Computed values

DFT-PBEsol gives HfZr (#187) (remark: without LO-TO splitting) a highest phonon wavenumber at q = 0 (without LO–TO splitting) of 135 cm⁻¹.